Calculated properties

- dication [Co(C6H5N3)2(H2O)4]²⁺ in water, octahedral, quartet, ligand bound by 2 ring N, protonated at ring N ×2; ligand, in any protonation state: benzotriazole: ωB97M-V/SMD//B3LYP-D4 with no outer waters intrinsic atomic orbital charge on Co 1.41 e, mean intrinsic atomic orbital charge per benzotriazole ligand 0.13 e, mean intrinsic atomic orbital charge per water ligand 0.09 e, intrinsic atomic orbital charge on the most positive H 0.435 e, spin population on Co 2.78
- [Co(H2PO4)3(H2O)3]− in water, octahedral, quartet, ligand bound by 3 phosphoryl O, protonated at phosphoryl O ×6; ligand, in any protonation state: phosphate: ωB97M-V/SMD//B3LYP-D4 with no outer waters intrinsic atomic orbital charge on Co 1.42 e, mean intrinsic atomic orbital charge per H2PO4 ligand -0.85 e, mean intrinsic atomic orbital charge per water ligand 0.04 e, intrinsic atomic orbital charge on the most positive H 0.441 e, spin population on Co 2.80